Calculated properties

When CuAlTe2(001) covered by LaAsTe(101) is calculated with r²SCAN+rVV10 with HSE06 band edges, the valence band offset E_v(LaAsTe) − E_v(CuAlTe2) is 0.65 eV and the conduction band offset E_c(LaAsTe) − E_c(CuAlTe2) is -1.00 eV.
When a film of Hf(0001) on K(110) is calculated with r²SCAN+rVV10, the ideal work of separation is 1.03 J/m², the shortest nearest-neighbor distance across the interface is 3.46 Å and the ΔΦ (Hf relative to K) is 2.25 eV.
When a film of Mg(0001) on CaGa4O7(100) is calculated with r²SCAN+rVV10, the shortest nearest-neighbor distance across the interface is 1.96 Å and the dipole-induced potential shift at the interface is 0.02 eV.
When a-SiO2/largely crystalline HfO2 with a dipole layer of mixed oxide, 50% Nb plus 50% Sc is calculated with r²SCAN with HSE06's opening (remark: a learned potential made the glass), the theoretical band gap E_g of the slab is 4.394 eV.
When oxygen substituted for arsenic at the interface of AlAs grown on GaAs(001) (incorporated dose: 1.56x10^14 at/cm2) is calculated with HSE06 (remark: a nearly equal site gives another shift), the energy at the As site in bulk GaAs relative to the main interface site is 1.02 eV, the relative energy (As site in the 2nd atomic layer of AlAs vs. main interface site) is 0.00 eV and the energy at the As site in bulk AlAs relative to the main interface site is 0.03 eV.
We ran r²SCAN+rVV10 on a film of cubic LaAlO3(110) on Sr2NBr(0001) and found that its ideal work of separation is 0.60 J/m², its shortest nearest-neighbor distance across the interface is 2.49 Å and its dipole-induced potential shift at the interface is -0.64 eV.
We ran r2SCAN on a Nb3In/CdZnTe2(110) stack and found that its interface energy E_int is 0.78 J/m².
When F-43m CdS(110) on P4mm PbTiO3(100) is calculated with r²SCAN+rVV10, the ideal work of separation is 0.75 J/m², the shortest nearest-neighbor distance across the interface is 2.33 Å and the dipole-induced potential shift at the interface is 1.20 eV.
We ran r2SCAN on LaPt5 on Si(001) and found that its interface energy E_int is -0.88 J/m².
When orthorhombic perovskite BaTiO3(100) covered by RbN3(001) is calculated with r²SCAN+rVV10 with HSE06 band edges, the valence band offset E_v(RbN3) − E_v(BaTiO3) is 1.00 eV and the conduction band offset E_c(RbN3) − E_c(BaTiO3) is 3.05 eV.
When P63mc GaN(11-20) on I41/a SrZnF4(001) is calculated with r²SCAN+rVV10 with HSE06 band edges, the valence band offset E_v(GaN) − E_v(SrZnF4) is 3.49 eV and the conduction band offset E_c(GaN) − E_c(SrZnF4) is -0.97 eV.
We ran r²SCAN+rVV10 on Fm-3m LaMg3(110) on P-4m2 HgCdTe2(112) [zincblende (110)] and found that its shortest nearest-neighbor distance across the interface is 2.80 Å and its dipole-induced potential shift at the interface is -0.61 eV.
We ran HSE06 on Mg substituting for Al or Ga at the AlN/GaN(0001) interface (incorporated dose: 2.85x10^14 at/cm2) and found that its dopant energy at the interface relative to that in bulk GaN is -0.06 eV, its dopant energy at the interface relative to that in bulk AlN is -0.23 eV and its partition energy E_part (in AlN − in GaN) is 0.17 eV.
We ran HSE06 with r²SCAN's spin-orbit shift on monolayer SnSe2 stacked on monolayer PtTeS and found that its theoretical band gap of PtTeS is 1.230 eV and its theoretical band gap of SnSe2 is 1.452 eV.
We ran r²SCAN+rVV10 with HSE06 band edges on PbSe(110) covered by Gd3Ga5O12(110) (remark: 4f levels left out) and found that its valence band offset E_v(Gd3Ga5O12) − E_v(PbSe) is -3.23 eV.
When GaP(110) covered by AlAs(110) is calculated with r²SCAN+rVV10 with dielectric-dependent hybrid r²SCAN band edges, the valence band offset E_v(AlAs) − E_v(GaP) is -0.03 eV.
When InP(110) with an YNi2(110) overlayer is calculated with r²SCAN+rVV10 with HSE06 band edges (remark: this method failed a lab check: a barrier's change between two metals on one substrate), the E_c − E_F at the interface is 0.47 eV and the E_F − E_v at the interface is 0.91 eV.
We ran r²SCAN+rVV10 with HSE06 band edges on monoclinic Ga2O3(100) covered by InAs(100) and found that its valence band offset E_v(InAs) − E_v(Ga2O3) is 3.35 eV and its conduction band offset E_c(InAs) − E_c(Ga2O3) is -0.52 eV.
When rhombohedral LaAlO3(01-12) covered by t-ZrO2(100) is calculated with r²SCAN+rVV10 with HSE06 band edges, the valence band offset E_v(ZrO2) − E_v(LaAlO3) is -1.01 eV and the conduction band offset E_c(ZrO2) − E_c(LaAlO3) is -0.56 eV.
When the RuAl(110)/MoO3(100) interface is calculated with r²SCAN+rVV10 (remark: this method failed its lab check), the ideal work of separation is 1.17 J/m², the effective work of adhesion min(W_sep, 2γ_metal) is 1.17 J/m² and the contact angle θ is 124 degrees.
We ran r²SCAN+rVV10 on Pm-3m YZn(110) on I-42d AgAlTe2(110) (remark: this method failed a lab check: work of separation) and found that its ideal work of separation is 1.61 J/m².
When the Fe(110)/quartz-structured SiO2(0001) interface is calculated with r²SCAN+rVV10 (remark: this method failed a lab check: a work of adhesion's change between two substrates), the ideal work of separation is 0.32 J/m², the effective work of adhesion min(W_sep, 2γ_metal) is 0.32 J/m² and the contact angle θ is 152 degrees. Experiment gives Fe on SiO2 a work of adhesion of 0.913 J/m² (1873 K, liquid metal, in H2, sessile drop).
When the InAs–InxGa1−xSb (x = 0.3125) heterointerface grown on InAs(001) is calculated with HSE06 + SOC, the conduction band offset E_c(In0.3125Ga0.6875Sb) − E_c(InAs) is 0.809 eV, the valence band offset E_v(InAs) − E_v(In0.3125Ga0.6875Sb) is -0.747 eV, the theoretical band gap of InAs is 0.300 eV and the theoretical band gap of In0.3125Ga0.6875Sb is 0.362 eV.
When Pm-3m SrMg(110) on I41/amd Sn(100) is calculated with r²SCAN+rVV10, the ideal work of separation is 1.51 J/m², the shortest nearest-neighbor distance across the interface is 3.00 Å and the ΔΦ (SrMg relative to Sn) is -1.16 eV.